1. Ti2PtSi2 (P4/mbm): LDA (remark: doubtful: it includes the strain energy of another functional's geometry) formation energy from the elements -0.98 eV atom⁻¹
2. MgTiO3 perovskite (Pnma): GGA-PBEsol formation energy from the elements -2.97 eV atom⁻¹; vs experimental value: MgTiO3 (R-3): formation enthalpy = -1572.6 kJ/mol (298.15 K, solution calorimetry)